First-principles data

clean W(110), tricarbonyl(trimethylenemethane)ruthenium adsorbed on a full inhibitor layer of (dimethylamino)trimethylsilane (bound by SiMe3(NMe2) → SiC5H14N* + ½ H2; 2.0 per nm²), less one molecule per cell,, supercell area 1.48 nm², p_gas = 10 Pa
functional: transition-state theory on rev-vdW-DF2//r²SCAN+rVV10
remark: not checked against measurements; with estimated vibrations
log10 of the equilibrium site occupancy (fraction of sites) by the intact molecule at 250 °C, neglecting reactions: 0.0

m-HfO2, complex of interstitial hydrogen and an oxygen interstitial, ground-state structure at each charge state q
functional: DD-r²SCAN
remark: the pair may not be bound; the supercell may bias an open shell's anisotropy; not checked against measurements
dΔE_f/dε for (001) in-plane biaxial strain (positive in tension), q = +2, εF = 0 at the VBM: -81 meV/%
dE_f/dε (uniaxial stress ∥ [100], tensile ε > 0, q = +2, EF = E_VBM): 1 meV/%

bare Si(001)-2×1 surface, reaction SiH3Cl(g) → SiH2Cl* + H* (dissociative adsorption) at neighbouring atoms of two dimers in one row (bare Si and bare Si), cell cross-section 2.36 nm² parallel to the surface
functional: RPBE//r²SCAN+rVV10
remark: not checked against measurements
ΔE_ads before reaction (negative if bound): -0.02 eV

calcium–molybdenum neutral-atom pair in isolation, lowest electronic state found, relative to the separated-atom limit
functional: scalar-relativistic PBE0
remark: not checked against measurements
pair potential V(r) at r = 0.25 Å: 8887.3 eV
pair potential V(r) at r = 0.3 Å: 5891.3 eV
pair potential V(r) at r = 0.35 Å: 4058.1 eV
pair potential V(r) at r = 0.4 Å: 2805.4 eV
pair potential V(r) at r = 0.45 Å: 2009.1 eV
pair potential V(r) at r = 0.5 Å: 1482.3 eV

Ge–O bond cleavage in Ge(OH)3-OSiH3 (a cluster model of SiGe oxide) by H3PO4 in aqueous solution, 3 additional explicit water molecules, 1 M etchant, associative mechanism
functional: r²SCAN-D4/SMD//B3LYP-D4
remark: this method missed its lab check
Gibbs free energy of association of the separated reactants into the reactant complex at 25 °C: 7.7 kJ mol⁻¹
ΔG‡(TS1) vs. separated reactants (Ge–O formation, 25 °C): 23.4 kJ mol⁻¹
Gibbs free energy of the first intermediate (adduct) relative to the separated reactants at 25 °C: 5.5 kJ mol⁻¹
Gibbs energy ΔG of transition state 2 (transfer of hydrogen) relative to the infinitely separated reactants at 25 °C: 23.4 kJ mol⁻¹
G_rel of intermediate 2 (adduct, 25 °C, reference: reactants at infinite separation): 26.6 kJ mol⁻¹
relative free energy of the product complex (PC) at 25 °C, with the sum of the isolated reactants set to zero: 15.0 kJ mol⁻¹

bare Si(001)-2×1 surface, reaction PH3(g) → PH2* + H* (dissociative adsorption; PH2 goes to the Si atom and H to the Sb atom) at the two atoms of one dimer (bare Si and bare Sb), cell cross-section 2.36 nm² parallel to the surface
functional: HSE06-D3(BJ)//r²SCAN+rVV10
remark: r2SCAN+rVV10 missed its lab check on barriers; its electronic state is in doubt; the adsorbed state is at another site
activation barrier relative to the adsorbed state: 1.57 eV

ZrB2 (space group P6/mmm), Mo migration by the vacancy mechanism, on Zr's site, paired with a vacancy of Zr
functional: r2SCAN
remark: not checked against measurements; activation energies built on it missed their lab check
Em in the (001) plane: 6.34 eV
Em (3D), upper bound: 8.41 eV
energy of the highest solute–vacancy exchange transition state above the lowest-energy solute–vacancy pair: 6.34 eV

Ti in place of one N atom in the top plane of the N-terminated ε-TaN(10-11) surface, Ti relaxes off the site
functional: r²SCAN+rVV10 on rescaled rev-vdW-DF2 geometries
remark: the same calculation in rev-vdW-DF2 missed its lab check on pure metals; magnetic, but relaxed without spin
substitution energy (Ti taken from solid Ti, N returned to gaseous NH3 minus 3/2 H2): 2.82 eV

beta-Ga2O3, iron on the gallium site, octahedral Ga site, charge +2, 3 unpaired electrons, no free-carrier scattering, 1e20 defects/cm³
functional: r²SCAN + T-matrix and Boltzmann transport
remark: this method missed its lab check on dopants that give free carriers; the defect's scattering is probably a little low; leaves out scattering by the defect's spin or reorientation; the change in the bonds probably reaches beyond the atoms calculated
average phonon-defect scattering rate at 1.5 THz due to force-constant changes only: 2.5 ns⁻¹
average phonon-defect scattering rate at 2 THz due to force-constant changes only: 8.8 ns⁻¹
average phonon-defect scattering rate at 3 THz due to force-constant changes only: 38 ns⁻¹
average phonon-defect scattering rate at 4 THz due to force-constant changes only: 62 ns⁻¹
average phonon-defect scattering rate at 6 THz due to force-constant changes only: 72 ns⁻¹

bare C54-phase TiSi2(001), reaction Ru(EtCp)(NC4H4) → C11H12NRu* + H* (by C-H scission; Ru(EtCp)(NC4H4) = (ethylcyclopentadienyl)(pyrrolyl)ruthenium), cell footprint 1.57 nm²
functional: r²SCAN+rVV10
remark: the slab has a lower form
Bader net atomic charge of the reacting Ti at the saddle point: 1.39 e
Bader net atomic charge of the reacting C at the saddle point: -0.43 e
Bader net atomic charge of the reacting H at the saddle point: -0.16 e

Al2La (space group Fd-3m)
functional: r2SCAN
remark: not checked against measurements
Schottky defect formation energy per formula unit, non-interacting defects: 4.13 eV
exchange antisite (AB + BA) formation energy, defects far apart: 3.82 eV
formation energy of an Al Frenkel pair (isolated vacancy and interstitial): 4.24 eV
formation energy of an La Frenkel pair (isolated vacancy and interstitial): 7.38 eV

gas-phase ligand exchange between TiI4 and SiH2Cl2 to form TiHI3 and SiHCl2I
functional: CCSD(T)//ωB97X-D3(BJ)
remark: not checked against measurements; its basis overbinds saddles with such heavy atoms, so the barrier is probably too low
Δ‡H at 298 K (singlet PES, referenced to separated reactants): 107.5 kJ mol⁻¹

Ta (space group Im-3m), Ru migration by the vacancy mechanism, on Ta's site, paired with a vacancy of Ta
functional: optB86b-vdW on r²SCAN geometries
remark: not checked against measurements
activation energy for migration in three dimensions: 1.83 eV
energy of the highest solute–vacancy exchange transition state above the lowest-energy solute–vacancy pair: 1.83 eV
solute–vacancy binding energy (positive = attractive): 0.26 eV

gaseous SnHI, name: hydridoiodotin
functional: CCSD(T)//ωB97X-D3(BJ)
remark: not checked against measurements; probably a little low, as the bonds to iodine come out too short
vertical electron affinity (VEA): 1.40 eV
vertical detachment energy of the anion: 1.60 eV

In-Ga-Zn oxide (amorphous, 2:1:2 metal atomic ratio), Zn atom (bonded to 4 O; 2.46 Å from the defect) at interstitial H (charge +1; as a hydroxyl; nearest metals Zn at 2.5 Å, Zn at 2.5 Å, Zn at 2.5 Å, In at 2.6 Å and In at 2.7 Å)
functional: HSE06 on r²SCAN geometries
remark: such values missed their lab check; a learned potential made the glass; the structure isn't a minimum in HSE06; the sign means little, as η is near 1
nuclear quadrupole coupling constant C_Q of ⁶⁷Zn: -17.7 MHz

Al(C2H5)Cl on Al/Rh-terminated RhAl(110)
functional: r²SCAN+rVV10//rev-vdW-DF2
remark: the same calculation in rev-vdW-DF2 missed its lab check
E_form using solid Al and CH4, HCl and H2 gases as references: -1.47 eV

α-cristobalite SiO2(101) with 4.9 Si-CH3 per nm², O atom (in O3; bonded to 2 O) of reacted O3 (turned into CH3O3 (with CH3 from the slab, on Si)), coverage 0.61 per nm²
functional: PBEsol ΔSCF on r²SCAN+rVV10 geometries
remark: its lab check passed, but had no case like this; other products may be lower; less sure, as electrons probably drifted into a level that the hole pulls down
EB(O 1s) (adsorbate-free surface E_vac = 0, calibrated to one experimental line): 539.99 eV
oxygen 1s core-electron binding energy shift (ΔCEBE) from the same level in the substrate: 3.19 eV

wurtzite Al0.83Sc0.17N with La on 4.17% of the cation sites, stress-free, one quasi-random Al38Sc8La2N48 cell
functional: LDA
remark: the same calculation in r2SCAN+rVV10 missed its lab check
thickness coupling coefficient kt²: 12.3 %

InGaZnO4 in a low-density amorphous state at 4.75 g/cm³, O atom (bonded to 2 Ga and 1 Zn at 1.81 to 2.07 Å), quenched sample no. 4, free of defects
functional: HSE06 on r²SCAN geometries
remark: such values missed their lab check; a learned potential made the glass
¹⁷O QCC (C_Q): 4.33 MHz

Cu2 adsorbed on clean wurtzite ZnO(10-10), lowest-energy geometry found, no chemical reaction with the support
functional: r²SCAN+rVV10
remark: this method missed its lab check
energy gain per atom on clustering of isolated adatoms (positive if clustering is favourable): 0.56 eV
reaction energy for cluster(N) → cluster(N−1) + isolated adatom, all adsorbed: 1.13 eV
ΔE per atom relative to bulk metal: 1.47 eV
per-atom atomization energy of the supported cluster, to free atoms and the bare surface: 2.67 eV

gas-phase dissociation SbMe2(SMe)⁺ → SbMe(SMe)⁺ + CH3
functional: ωB97M-V//ωB97X-D3(BJ)
remark: not checked against measurements
0 K dissociation energy: 1.54 eV

C substituting for Cl in an isolated β-ZrNCl monolayer
functional: HSE06
remark: a further charge may be stable; a charge is only barely stable
favoured charge state q for EF in the middle of the gap: 1 e
maximum stable charge state: 2 e
most negative stable charge state: -1 e

cubic Ir (space group #225), substrate-free layer, 0.67 nm thick, parallel to the (111) plane, 3 atomic planes, ordered array of 7.8 Cl adatoms per nm² on the upper surface
functional: r2SCAN
vertical distance of chlorine above the slab's uppermost atom: 2.29 Å
closest contact distance from adsorbed chlorine to any iridium atom: 2.29 Å
shortest distance from adsorbed Cl to Cl: 2.72 Å

MgO (magnesium oxide), boron on the magnesium site
functional: r2SCAN
Bader charge of the B atom in charge state +1: 2.40 e
Bader charge of the B atom in charge state 0: 1.66 e
Bader charge of the B atom in charge state -1: 0.80 e

copper–krypton neutral-atom pair in isolation, lowest electronic state found, relative to the separated-atom limit
functional: scalar-relativistic MP2
remark: not checked against measurements
pair potential V(r) at r = 0.8 Å: 305.6 eV
pair potential V(r) at r = 0.9 Å: 178.9 eV
pair potential V(r) at r = 1 Å: 109.2 eV
pair potential V(r) at r = 1.1 Å: 68.71 eV
pair potential V(r) at r = 1.2 Å: 43.87 eV
pair potential V(r) at r = 1.3 Å: 28.08 eV

hexagonal Ti5Si3 (titanium silicide) (space group #193), ideal stoichiometry
functional: RPBE + transition-state theory with r²SCAN vibrations
remark: the same calculation in r2SCAN missed its lab check on diffusion in compounds; a lower path may exist
Ea of Ti net-transport diffusivity (not tracer) at 300 °C, ⊥ c: 5.14 eV
common logarithm of the basal-plane net-transport diffusivity (not the tracer value) of titanium in cm²/s at 100 °C: -67.9
common logarithm of the basal-plane net-transport diffusivity (not the tracer value) of titanium in cm²/s at 300 °C: -43.7
common logarithm of the basal-plane net-transport diffusivity (not the tracer value) of titanium in cm²/s at 400 °C: -37.0

the gas-phase dissociative ionization e⁻ + WCl2Br → WClBr + Cl⁺ + 2 e⁻
functional: r²SCAN-D4//ωB97X-D3(BJ)
remark: not checked against measurements; a ground state's spin is unsure
reaction threshold energy from thermochemistry at 0 K: 17.54 eV

gaseous Rh(dmae)⁺, doublet, cation of: (2-dimethylaminoethoxo)rhodium
functional: ωB97X-D3(BJ)
Rh partial atomic charge (Hirshfeld): 0.60 e
Hirshfeld charge on the 2-dimethylaminoethoxo ligand: 0.41 e
Hirshfeld spin population ρ_spin(Rh): 0.79
Hirshfeld spin population on the 2-dimethylaminoethoxo ligand: 0.21

amorphous In-Zn oxide (In:Zn = 1:3), O atom (bonded to 2 In and 2 Zn; 2.77 Å from the defect) at an O vacancy holding two H (charge 0; as two H on metals; the missing O was bonded to 1 In and 3 Zn; nearest metals Zn at 1.9 Å, Zn at 2.1 Å, Zn at 2.2 Å, In at 2.3 Å and Zn at 3.0 Å)
functional: r2SCAN
remark: not checked against measurements; a learned potential made the glass; with the core hole its sign may differ
initial-state oxygen 1s core-electron binding energy minus its mean value in the film without defects: -0.12 eV
initial-state contribution to the O 1s binding energy shift, referenced to the same atom with no defect present: -0.04 eV

wz-GaN:Zn,Mo with 6.25% Zn and 2.08% Mo as percentages of all cation sites, 0 GPa, Ga44Zn3MoN48 quasirandom supercell, single configuration, one polar domain
functional: r²SCAN+rVV10
remark: not checked against measurements
e33: 0.78 C m⁻²
e31: -0.45 C m⁻²
e15: -0.29 C m⁻²
e31,f: -0.66 C m⁻²

GaN (gallium nitride), interstitial chromium, in the lowest-lying minimum on its diffusion path
functional: r2SCAN
remark: the supercell may bias an open shell's anisotropy; not checked against measurements
minimum eigenvalue of the elastic dipole tensor P(q = +3), electron chemical potential at the VBM (positive for a defect that expands the host): 5.7 eV
intermediate principal component of the defect elastic dipole in charge state +3, Fermi energy at the valence-band maximum, positive for a defect that expands the host: 20.8 eV
highest principal component of the elastic dipole tensor, P_max (charge state +3, Fermi level at the valence band maximum, positive for expansion of the host): 20.8 eV

PF3/RuSi(110), CsCl-type, Ru/Si-terminated surface, 0.97 nm² of surface per periodic cell
functional: RPBE//rev-vdW-DF2
remark: not checked against measurements; at best metastable in rev-vdW-DF2; a forced packing, past saturation
average binding energy per adsorbate at 7.2 per nm², with negative meaning bound: 0.85 eV